{"compound": "O_i near the a-SiO2/a-InGaZnO4 interface", "system": "1.2 Å into the amorphous InGaZnO4 from interface 1, bonded to 1 In + 1 O at charge +2, bonded to 2 Ga + 1 In at charge -2", "method": "DFT-HSE06", "remark": "one site in one model; a metastable level; not converged with the cell's size; this method missed its lab check; includes rebonding", "vertical trap level E_T − E_V(a-InGaZnO4) for charge -1 → -2 [eV]": 3.51, "reorganization energy in the final charge state, q = -1 → -2 [eV]": 1.95, "vertical trap level E_T − E_V(a-InGaZnO4) for charge -2 → -1 [eV]": 0.21, "reorganization energy in the final charge state, q = -2 → -1 [eV]": 1.35, "mass-weighted atomic displacement on charge capture or emission, ΔQ (-1/-2) [amu^½ Å]": 5.7}